DFT results

F in fcc Ir (at the Σ3 (112)[1-10] STGB) (on Ir sites, solute coverage 2.76 atoms/nm²) was studied in PBEsol + Landauer transport (remark: the same calculation in r2SCAN missed its lab check on pure metals' clean boundaries; may not be converged), where its specific resistance added to the clean boundary's equals 0.133 fΩ m², its specific resistance equals 0.695 fΩ m², its mean electron reflection probability equals 58.3 % and its Landauer conductance per area equals 0.8386 ×10¹⁵ S/m². Within PBEsol ΔSCF on r2SCAN+rVV10 geometries, a surface Hf atom (bonded to 6 O, and to O of the adsorbate; 1.9 Å below the adsorbate-free surface's top heavy atom) beside the adsorbed product of the step O-H* + AlMe2(OiPr) → O-AlMe(OiPr)* + CH4 on hydroxyl-terminated monoclinic HfO2 (-111) (terminal OH: 2.3 nm⁻², bridging OH: 2.3 nm⁻², H2O: 2.3 nm⁻²) (areal coverage of 0.76 per square nanometer) (remark: its lab check passed, but had no case like this; the product may have lower forms; less sure for a transition metal in a compound) is found to have a core-level Hf 4f7/2 binding-energy shift (relative to the substrate's own line) of 0.26 eV. Within rev-vdW-DF2, the band of the Si-O stretch of OH bonded to Si (mixed with the bend of OH bonded to Si; motion of the slab's own bonds; the lower in wavenumber of 2 such; one mode per cell) at the reacting site after the step O-H* + Hf(MeCp)2Me(OMe) → O-Hf(MeCp)Me(OMe)* + MeCpH on α-cristobalite SiO2(101) surface with 4.9 single silanol groups per nm² (supercell cross-section 1.6 nm²) (remark: the product may have lower forms) is found to have a mean length of the stretching bonds of 1.640 Å. The reaction N2H4(g) + C2H5* → N2H3* + C2H6(g) (exchange with a surface group; the molecule's H atom bonds to the surface group's C atom, and the rest of the molecule stays on the surface) at a surface Ga atom on otherwise clean GaN(10-10) surface (H on an adjacent N, 1.32 nm² surface cell) was studied in RPBE//r2SCAN+rVV10 (remark: not checked against measurements), where its adsorption energy before reaction (negative if bound) equals -1.21 eV, its reaction energy (from the separated reactants to the separated products) equals -0.54 eV, its reaction energy (from the separated reactants to the adsorbed products, before desorption) equals -0.32 eV and its desorption energy of the gaseous product equals -0.22 eV. Within LAK on r2SCAN geometries, an O atom (bonded to 2 In and 1 Ga; 3.24 Å from the defect) at an O vacancy with one H 3.0 Å away (charge -1; as H on metal; the missing O was bonded to 1 Ga and 2 Zn; the metals nearest to the vacant site are Ga at 1.6 Å, Zn at 1.7 Å, Zn at 2.0 Å, Zn at 3.0 Å and Zn at 3.2 Å) in amorphous InGaZnO_x (In/Ga/Zn molar ratio 5/1/3) (remark: such values missed their lab check; a learned potential made the glass; it may ionize in a larger cell; metals trap two of the electrons, and in HSE06 such forms are almost never as stable as charge +1; the sign means little, as η is near 1) is found to have a quadrupole coupling C_Q of ¹⁷O of -4.28 MHz. A surface Si atom (bonded to 3 N, and to F of the adsorbate; 0.4 Å above the adsorbate-free surface's top heavy atom; one of 2 alike) beside reacted WF6 (split into F4W (on N) and 2 × F (on Si)) on clean (10-10) surface of β-Si3N4 (areal coverage of 0.76 per square nanometer) was studied in r2SCAN ΔSCF on r2SCAN+rVV10 geometries (remark: its lab check passed, but had no case like this; other products may be lower), where its core-level Si 2p3/2 binding energy (from the vacuum level of the adsorbate-free surface, calibrated to one measured line) equals 108.44 eV, its core-level Si 2p3/2 binding-energy shift (relative to the substrate's own line) equals 1.05 eV, its initial-state part of the Si 2p3/2 shift (relative to the substrate's own line) equals 0.66 eV and its final-state (screening) part of the Si 2p3/2 shift (relative to the substrate's own line) equals 0.39 eV. S diffusing interstitially in Ti in P63/mmc, hexagonal (fastest diffusion direction, in the (001) plane, p(H2S) = p(H2) = 1 bar, assuming a dilute solution and no compound formation) was studied in r2SCAN + harmonic transition-state theory (remark: not checked against measurements; beyond the dilute limit, so only a formal value), where its log10 of the permeability in atoms/(m s) (100 °C) equals 29.6, its log10 of the permeability in atoms/(m s) (400 °C) equals 25.3 and its log10 of the permeability in atoms/(m s) (800 °C) equals 23.5. Within r2SCAN ΔSCF on HSE06 geometries, an N atom (bonded to 3 Si at 1.65 to 2.01 Å; 1.6 Å from the defect's centre; 3.7 Å into the amorphous Si3N4 from the interface at the N face (000-1) of Al0.25Ga0.75N) at an N vacancy (charge +1; 2.3 Å into the amorphous Si3N4 from the interface at the N face (000-1) of Al0.25Ga0.75N) in a stack of Si3N4 on the polar faces of Al0.25Ga0.75N (remark: atoms' shifts narrowly missed their lab check; one small model of the interface; includes a wider rearrangement of the stack; a bond of the stack has broken; a lower structure may be missing; includes this model's interface dipole) is found to have a core-level N 1s binding-energy shift (relative to the mean line inside the Al0.25Ga0.75N without the defect) of -0.04 eV.